Simulation summary

According to SevenNet-0+D3(BJ) (machine-learned potential), Pb2AlNbO6 (space group Fm-3m, cubic) (under uniaxial strain of +2.4% in the [110] direction) has an elastic strain energy of 4.584 meV per atom and a uniaxial stress (tension positive) of 4.964 GPa.

According to MACE-MPA-0 (machine-learned potential), chalcopyrite AgAlSe2 (under uniaxial strain of +1% in the [001] direction) has an elastic strain energy of 0.194 meV per atom and a uniaxial stress (tension positive) of 0.251 GPa.

At the HSE06 level, W2Ti2S3Te5 (space group P3m1, trigonal) shows an average DOS within approximately ±0.4 eV of the Fermi level of 0.213 states/eV per atom.

At the PET-OMat-S (machine-learned potential) level, MoVSi (space group Pnma) shows a bulk modulus B0 of 210 GPa.